Formula	Space group	Method	Formation energy [eV per atom]
monoclinic HfZrTi₂N₄	P2/m, monoclinic	PET-MAD-S 1.6 (machine-learned potential)	-1.9